Computed values

We ran HSE06 ΔSCF on r²SCAN+rVV10 geometries on a surface Zn atom (bonded to 4 O; 2.5 Å below the adsorbate-free surface's top heavy atom) beside the adsorbed product of the step O-HfCl3* + H2O → O-HfCl2(OH)* + HCl (earlier: HfCl4 binds at O-H and loses Cl as HCl) on amorphous InGaZnO4 bearing 6.9 OH groups per square nanometer (coverage 0.86 per nm²) (remark: its lab check passed, but had no case like this; one small patch, and a learned potential made the glass; the surface is metastable, as it has a lower form; its calibration, in a metal, may not carry over; the product may have lower forms) and found that its Zn 2p3/2 BE (vs. E_vac of the adsorbate-free surface, one-point calibration to experiment) is 1026.11 eV.

When HF2⁻-mediated Mo–O bond scission in the MoO3 model cluster MoO2(OH)-OMoO2OH in water (6 further explicit waters, etchant at 1 mol/L, a path on which the metal first binds the new group) is calculated with LC-ωPBE-D3(BJ)/SMD//B3LYP-D4 (remark: this method missed its lab check; the metal has fewer neighbors than in many solids, so may react far more easily than its film; the metal may hold too few waters; ωB97M-V's barriers on metals are below measured ones; forms with a further bridge, which can be much lower, were left out), the ΔG‡ at 25 °C (maximum rise in G from the reactants or any prior minimum) is 29.1 kJ/mol and the log10 of the reaction rate per bond in 1/s from the Eyring equation at 25 °C with 1 M etchant is 7.7.

When Ca on Hf's site next to S on O's site in monoclinic HfO2 (space group P21/c) (charge -1, spin 1/2, on the O site with 3 Hf at a mean 2.08 Å, about C1 symmetry, nucleus: Hf with 7 O at 2.05 to 2.25 Å and 1 S at 2.75 Å, 2.75 Å from the atom with the most spin) is calculated with HSE06 (remark: this charge is never the stable one; the isotropic part lacks core polarization), the ¹⁷⁷Hf Fermi contact hyperfine interaction is -11.1 MHz and the ¹⁷⁷Hf anisotropic hyperfine parameter b (A∥ = a + 2b) is 0.32 MHz.

When InAlP2 (P-4m2) doped with germanium to 6.8×10²⁰ cm⁻³ (6.25% of the aluminum sites) (ordered alloy, periodic array of neutral dopants, at the undoped r2SCAN lattice, no spin-orbit coupling) is calculated with r2SCAN (remark: not checked against measurements; one dopant per cell can't show mixed charge states), the host-band free-carrier density normalised to the dopant density is 0.00.

When an O atom (bonded to 1 In and 2 Zn at 1.95 to 2.06 Å) in amorphous In-Zn oxide (In:Zn = 1:5) (defect-free, quenched sample 4) is calculated with HSE06 on r²SCAN geometries (remark: such values missed their lab check; a learned potential made the glass), the C_Q (e²qQ/h) of ¹⁷O is -3.42 MHz.

We ran r2SCAN on Ca on Al's site next to Cl on O's site in alpha-Al2O3 (space group R-3c) (in its lowest form at each charge) (remark: the supercell may bias an open shell's anisotropy; not checked against measurements) and found that its linear strain dependence of the formation energy under in-plane biaxial tension on (001), defect charge +1, Fermi level pinned at the valence band edge is -551 meV/%, its minimum ∂E_form/∂ε over orientations, uniaxial tension along [100] with lateral relaxation, charge state +1, Fermi level at E_v is -231 meV/% and its maximum strain derivative of the defect formation energy over orientations, uniaxial tension along [100], charge state +1, Fermi level at the VBM is -147 meV/%.

We ran HISS on a defect pair of a Si atom occupying an As lattice site and the As vacancy in zinc blende gallium monoarsenide (net spin 1 μB at charge +1 and 0 μB at charge 0) (remark: one charge is never the lowest (negative U); from an extrapolated curve; such values missed their lab check) and found that its energy released on relaxing charge state +1 from the equilibrium geometry of charge state 0 to its own is 0.89 eV.

We ran r2SCAN on the recoil ejection of SiH2F from the surface of Si(110), with one H on each top Si atom, then modified (added HF: 3.2 per nm²) (kick along the outward normal to the group SiH2F as a whole, which has 1 Si-Si bond to the surface and whose Si lies 0.95 Å below the highest atom, 1.25 nm² cell at 0 K) (remark: this method missed its lab check on differences between elements' cohesive energies) and found that its energy cost of removing a neutral SiH2F group with both fragment and surface held rigid is 3.03 eV.

When a single Pt adatom at a close-packed step of Al(100) is calculated with transition-state theory on PBEsol with r²SCAN+rVV10's prefactor (remark: the same calculation in r2SCAN+rVV10 missed its lab check on barriers; the prefactor is assumed, and may be tenfold off), the single-path rate of adatom descent at the step via atomic exchange at 25 °C is 6.4e+06 s⁻¹, the single-path rate of adatom descent at the step via atomic exchange at 100 °C is 8.9e+07 s⁻¹, the single-path rate of adatom descent at the step via atomic exchange at 250 °C is 1.8e+09 s⁻¹ and the single-path rate of adatom descent at the step via atomic exchange at 400 °C is 9.6e+09 s⁻¹.

When the reaction HF(g) → HF(surface, split or whole) on GaN(0001) surface precovered with 3/4 ML NH2 and 1/4 ML NH3 atop Ga, with 1.9 HF per nm² then adsorbed (1.05 nm² cell) is calculated with RPA@PBEsol//r²SCAN+rVV10 (remark: not checked against measurements; the polar slab has an unscreened field), the mean differential reaction energy over the range from zero to this coverage is -1.42 eV.

We ran r²SCAN+rVV10 on the band of the in-plane vibration of H bonded to three Mo (the highest in wavenumber of 3 such; one mode per cell) at the reacting site after the step SiH3* → SiH2* + H* (earlier: SiH4 dissociates at its bond to H) on clean Mo(110) (1.1 nm² cell) (remark: not checked against measurements; the product may have lower forms) and found that its IR intensity per cell with the field normal to the surface is 0.1 km/mol.

When the reaction Sn-O-H* + SiCl4 → Sn-O-SiCl3* + HCl (next cycle's ligand exchange; following O-H* + SnCl4 → O-SnCl3* + HCl and then O-SnCl3* + H2O → O-SnCl2(OH)* + HCl and then O-SnCl2(OH)* + H2O → O-SnCl(OH)2* + HCl and then O-SnCl(OH)2* + H2O → O-Sn(OH)3* + HCl; the grafted Sn is bonded to one O and one OH of the surface) on α-cristobalite SiO2(101) with 4.9 single silanols per nm² (1.63 nm² cell) is calculated with r²SCAN+rVV10 (remark: the starting surface has a lower form), the ΔZPE (adsorbed reactants → transition state) is 0.00 eV, the change in zero-point energy from the separated reactants to the transition state is 0.02 eV, the ZPE correction to the pre-reaction adsorption energy is 0.01 eV and the ΔZPE (separated reactants → separated products) is -0.09 eV.

We ran PBEsol ΔSCF on r²SCAN+rVV10 geometries on an O atom (in C5H7O2; bonded to C, and to Ga of the surface; accepting an H bond from O) of reacted acetylacetone (enol) (split into C5H7O2 (on Ga) and H (on O)) on (010) β-Ga2O3 hydroxylated to 5.8 bridging and 5.8 terminal OH/nm² (coverage 0.73 per nm²) (remark: its lab check passed, but had no case like this; other products may be lower) and found that its O 1s BE (vs. E_vac of the adsorbate-free surface, one-point calibration to experiment) is 536.62 eV and its O 1s CLS relative to the substrate component is 0.85 eV.

We ran r2SCAN on monoclinic (P21/c) ZrO2 with Sc on 12.5% of the cation sites and compensating vacancies on 3.12% of the O sites (clamped to the polar phase's (001) plane at 0% biaxial strain, in its own lowest orientation, one quasi-random Zr28Sc4O62 cell) (remark: not checked against measurements) and found that its energy above the polar Pca2_1 film is -35.6 meV per formula unit.

We ran HSE06 on Be on Ga's site in Ga3AlP4 (space group P-43m) (an ordered alloy) (remark: not checked against measurements) and found that its q_max (stable charge states) is 0.00 e and its lowest stable defect charge state is -1 e.

We ran r²SCAN-D4/SMD//B3LYP-D4 on Si nitride Si-N scission by HF (Si(NH2)2(OH)-NHSiH3 cluster, aqueous phase) (6 further explicit waters, etchant at 1 mol/L, associative path) (remark: this method missed its lab check; probably overstates the barrier, as another protonated group would leave first; ωB97M-V's Si-N barriers are far below those from measured etch rates) and found that its ΔG‡ at 25 °C (maximum rise in G from the reactants or any prior minimum) is 38.3 kJ/mol and its log10 of the reaction rate per bond in 1/s from the Eyring equation at 25 °C with 1 M etchant is 6.1.

When a 3-atom Mg cluster on bare NiAl(110) (unreacted with the surface) is calculated with r²SCAN+rVV10 (remark: this method missed its lab check), the E(heaped or upright) − E(flat-lying) is 1.04 eV.

We ran HSE06 (relaxed in HSE06) on self-trapped holes (a peroxide at charge +2) in amorphous In-Ga-Zn oxide (In:Ga:Zn = 2:1:2) (remark: a learned potential made the glass; not checked against measurements, and a related check on crystals missed) and found that its standard deviation over sites at the top of the valence band of the effective correlation energy U is 0.31 eV.

We ran rev-vdW-DF2 on the reaction Rh(C2H4)2(acac)* → Rh(C2H4)2* + acac* on Rh(211) precovered with 7.9 O per nm² (1.78 nm² cell, acac: acetylacetonate) (remark: the barrier may be too high, as the path starts above the reactants' lowest state; the saddle has no imaginary mode on a rigid slab; the layer rearranges into a higher form than its reference, and a lower one may exist; DFT didn't follow the whole path) and found that its length of the breaking Rh-O bond in the transition state is 2.39 Å, its net Bader charge on the adsorbate in the activated complex is 0.40 e and its zero-point energy correction to the forward activation energy is -0.08 eV.

We ran binary-encounter-Bethe (BEB) theory on G0W0 levels//ωB97X-D3(BJ) on gaseous RhClBr (name: bromochlororhodium) (remark: not checked against measurements) and found that its maximum total electron ionization cross section σ_max is 13.2 Å² and its electron energy at the peak of the ionisation cross section is 70 eV.

We ran binary-encounter-Bethe (BEB) theory on G0W0 levels//ωB97X-D3(BJ) on gaseous TaHF2 (name: difluorohydridotantalum) (remark: not checked against measurements; a ground state's spin is unsure) and found that its total electron-impact ionization cross section at 10 eV is 0.301 Å², its total electron-impact ionization cross section at 12 eV is 0.694 Å², its total electron-impact ionization cross section at 15 eV is 1.49 Å², its total electron-impact ionization cross section at 20 eV is 3.08 Å², its total electron-impact ionization cross section at 30 eV is 5.31 Å² and its total electron-impact ionization cross section at 50 eV is 7.13 Å².

We ran r²SCAN on HSE06 geometries on a defect pair of a F atom occupying an O lattice site and the Hf vacancy in zircon-type hafnium(IV) silicate (charge 0, spin 1/2, about C1 symmetry, nucleus: O with 1 Si at 1.61 Å and 2 Hf at 2.13 to 2.27 Å, 2.73 Å from the atom with the most spin) (remark: this charge is never the stable one; the sign means little, as η is near 1) and found that its oxygen-17 quadrupole coupling constant (QCC) is -2.47 MHz.

When an O atom (bonded to 3 In and 1 Zn; 2.51 Å from the defect) at an O vacancy with one H 2.2 Å away (charge -1; as H on metal; the missing O was bonded to 4 In; the metals nearest to the vacant site are In at 1.8 Å, In at 2.0 Å, In at 2.4 Å, In at 2.6 Å and In at 3.7 Å) in In-Ga-Zn oxide (amorphous, 3:1:1 metal atomic ratio) is calculated with LAK on r²SCAN geometries (remark: such values missed their lab check; a learned potential made the glass; it may ionize in a larger cell; metals trap two of the electrons, and in HSE06 such forms are almost never as stable as charge +1), the C_Q (e²qQ/h) of ¹⁷O is 2.42 MHz.

When an O atom (bonded to 4 Ga; 3.88 Å from the defect) at interstitial H (charge -1; as H on metal; nearest metals Ga at 1.7 Å, Ga at 1.9 Å, In at 3.3 Å, Ga at 3.4 Å and Ga at 3.4 Å) in a-InGaO (In:Ga = 1:2) is calculated with LAK on r²SCAN geometries (remark: such values missed their lab check; a learned potential made the glass; usually not the lowest form at this charge), the C_Q (e²qQ/h) of ¹⁷O is 2.77 MHz.